Calculated properties

| compound | symmetry | functional | remark | ΔE$_{mix}$ vs. Pm$\bar{3}$m Sc$_{3}$BiN and Pm$\bar{3}$m Sc$_{3}$BiC [meV/atom] |
|---|---|---|---|---|
| Sc$_{9}$Bi$_{3}$CN$_{2}$ | P$\bar{3}$m1, No. 164 | optB88-vdW | doubtful: it includes the strain energy of another functional's geometry | -1.793 |